According to DFT-PBEsol, rhombohedral ZnB2GeO6 (R-3, no. 148) (remark: doubtful) has a hole conductivity effective mass (directional harmonic mean) of 1.914 m₀.
According to DFT (r2SCAN), Cs<sub>2</sub>ZnClI<sub>3</sub> (Immm, #71) (lattice fixed to that of Cs<sub>2</sub>CdClI<sub>3</sub>) has a hole conductivity effective mass (directional harmonic mean) of 3.856 m₀.
According to r2SCAN+D3(BJ), Hf<sub>3</sub>TiS<sub>2</sub>Se<sub>6</sub> (C2/m, #12) has a hole conductivity effective mass (directional harmonic mean) of 0.250 m₀.
At the DFT-PBEsol level, Cd<sub>2</sub>Sn<sub>2</sub>SiO<sub>8</sub> (C2/m, #12) (remark: doubtful) shows a hole conductivity effective mass (directional harmonic mean) of 1.468 m₀.
According to r2SCAN+D3(BJ), C<sub>6</sub>H<sub>4</sub>BrNO (P2<sub>1</sub>, #4) (remark: doubtful) has a hole conductivity effective mass (directional harmonic mean) of 3.585 m₀.
At the DFT-PBEsol level, ZnS (P3m1, #156) ((11-20) in-plane biaxial strain of -2.4%, no out-of-plane cell relaxation) shows a hole conductivity effective mass (directional harmonic mean) of 0.393 m₀, a ΔE vs. the undeformed cell of 14.38 meV per atom and a mean in-plane stress (negative in compression) of -4.845 GPa. In the lab, unstrained ZnS (phase not stated) shows a hole mass of 0.58 m_e.
At the DFT (r2SCAN) level, NaInGeS<sub>4</sub> (I-4, #82) shows a hole conductivity effective mass (directional harmonic mean) of 0.956 m₀.
At the r2SCAN+rVV10 level, ZrHfSnS6 (P3m1) shows a hole conductivity effective mass (directional harmonic mean) of 0.868 m₀, a G<sub>Hill</sub> of 25.30 GPa, a modulus of elasticity (Hill average) of 62.09 GPa, an elastic stiffness constant C<sub>11</sub> of 144.9 GPa and an elastic stiffness constant C<sub>12</sub> of 31.83 GPa.
At the DFT (r2SCAN) level, CuCa<sub>2</sub>GaTe<sub>4</sub> (I-42m, #121) shows a hole conductivity effective mass (directional harmonic mean) of 1.269 m₀.
According to DFT (r2SCAN), BaBi2Ga2O7 (R32) has a hole conductivity effective mass (directional harmonic mean) of 1.372 m₀.
According to DFT (r2SCAN), Ca<sub>6</sub>W<sub>2</sub>N<sub>6</sub>O (R-3, #148) (under 6 GPa pressure) has a hole conductivity effective mass (directional harmonic mean) of 0.917 m₀ and a median optical excitation energy of 5.591 eV.
At the WC level, CaMg<sub>5</sub>Se<sub>6</sub> (C2/m, #12) (ε<sub>biax</sub> = -0.8% in the (100) plane) shows a hole conductivity effective mass (directional harmonic mean) of 0.366 m₀, a ΔE vs. the undeformed cell of 1.109 meV per atom and a mean in-plane stress (negative in compression) of -1.054 GPa.
At the GLLB-SC level, WO<sub>3</sub> (Pm-3m, #221) (under 10 GPa pressure) (remark: doubtful) shows a hole conductivity effective mass (directional harmonic mean) of 1.810 m₀.
According to DFT (r2SCAN), TaRuFeAl (F-43m, #216) has a hole conductivity effective mass (directional harmonic mean) of 0.397 m₀, a G<sub>Hill</sub> of 148.3 GPa, a modulus of elasticity (Hill average) of 370.5 GPa, an elastic stiffness constant C<sub>11</sub> of 444.4 GPa and an elastic stiffness constant C<sub>12</sub> of 147.6 GPa.
At the LDA+U level, Ba<sub>3</sub>Ti<sub>2</sub>O<sub>7</sub> (Imm2, #44) (ε<sub>biax</sub> = -1% in the (010) plane) (remark: doubtful) shows a hole conductivity effective mass (directional harmonic mean) of 1.314 m₀.
At the r2SCAN+D3(BJ) level, SnO (Pmn21) (-1.5% biaxial strain in the (100) plane) shows a hole conductivity effective mass (directional harmonic mean) of 0.737 m₀.
At the r2SCAN+D3(BJ) level, La<sub>4</sub>SiGeBr<sub>4</sub> (P2/m, #10) (remark: doubtful) shows a hole conductivity effective mass (directional harmonic mean) of 0.914 m₀.
At the DFT (r2SCAN) level, Sn2LaTaO6 (R-3) shows a hole conductivity effective mass (directional harmonic mean) of 0.702 m₀ and a median optical excitation energy of 6.359 eV.
At the r2SCAN+D3(BJ) level, C16H16N2S4 (P-1) (remark: doubtful) shows a hole conductivity effective mass (directional harmonic mean) of 6.656 m₀.
At the DFT (r2SCAN) level, YLa<sub>3</sub>O<sub>6</sub> (R-3, #148) (remark: doubtful) shows a hole conductivity effective mass (directional harmonic mean) of 2.029 m₀.
According to DFT-PBEsol, YbI<sub>2</sub> (Pnma, #62) (lattice fixed to that of EuI<sub>2</sub>) (remark: doubtful) has a hole conductivity effective mass (directional harmonic mean) of 8.491 m₀.
At the WC level, Mg2Cd2TeSe3 (Cm) (remark: doubtful) shows a hole conductivity effective mass (directional harmonic mean) of 0.641 m₀.
At the DFT (LDA) level, Na2AuGaF6 (C2/m) (on the lattice of Ag2AuGaF6) (remark: doubtful) shows a hole conductivity effective mass (directional harmonic mean) of 4.000 m₀.
According to rev-vdW-DF2, W2MoSe6 (P-6m2) (at 1 GPa) has a hole conductivity effective mass (directional harmonic mean) of 0.958 m₀.
At the hybrid DFT (HSE06) level, Al<sub>3</sub>NO<sub>7</sub> (R3m, #160) (remark: doubtful) shows a hole conductivity effective mass (directional harmonic mean) of 2.999 m₀.
At the DFT (r2SCAN) level, Al<sub>2</sub>Se<sub>3</sub>S<sub>2</sub> (Cm, #8) (+2% axial strain along [010] at fixed cross-section) shows a hole conductivity effective mass (directional harmonic mean) of 3.183 m₀, a ΔE vs. the undeformed cell of 2.927 meV per atom and a longitudinal stress in uniaxial tension (+) or compression (−) of 2.026 GPa.
At the r2SCAN+rVV10 level, Cs<sub>3</sub>SO<sub>4</sub>H (P-43m, #215) (lattice fixed to that of Cs<sub>3</sub>SO<sub>4</sub>F) shows a hole conductivity effective mass (directional harmonic mean) of 0.528 m₀.
At the DFT (r2SCAN) level, Hg2Zn3SSe4 (R3m) (on the lattice of Cd2Zn3SSe4) shows a hole conductivity effective mass (directional harmonic mean) of 0.208 m₀.
According to MVS, cubic double perovskite ScPb<sub>2</sub>TaO<sub>6</sub> (under 3 GPa pressure) has a hole conductivity effective mass (directional harmonic mean) of 0.457 m₀.
According to mBJ, ZnSe (R3m, #160) has a hole conductivity effective mass (directional harmonic mean) of 0.430 m₀. Experimentally, ZnSe (zincblende, F-43m) has a hole mass of 0.6 m_e.
According to DFT-PBEsol, Ag<sub>2</sub>ZnSiSSe<sub>3</sub> (Cm, #8) (ε<sub>biax</sub> = -1.2% in the (001) plane) (remark: doubtful) has a hole conductivity effective mass (directional harmonic mean) of 0.391 m₀.
At the DFT-PBEsol level, Ag<sub>2</sub>SiS<sub>3</sub> (P2<sub>1</sub>/c, #14) (ε<sub>biax</sub> = +1% in the (001) plane) shows a hole conductivity effective mass (directional harmonic mean) of 1.851 m₀, a ΔE vs. the undeformed cell of 0.712 meV per atom and a mean in-plane stress (negative in compression) of 0.577 GPa.